Calculated properties

We ran r2SCAN shifted to the HSE06 gap on SrCaH4 (space group Pnma) and found that its long-wavelength refractive index is 1.93, its high-frequency relative permittivity is 3.71, its refractive index at 589 nm is 1.99, its Δn (long-wavelength limit) is 0.031, its birefringence value (Δn) at λ = 589 nm is 0.040 and its Abbe value is 20.
We ran r2SCAN shifted to the HSE06 gap on Ruddlesden–Popper NaLaTiO4 and found that its long-wavelength refractive index is 2.00, its high-frequency relative permittivity is 4.01, its refractive index at 589 nm is 2.05, its Δn (long-wavelength limit) is 0.059, its birefringence value (Δn) at λ = 589 nm is 0.057 and its Abbe value is 32.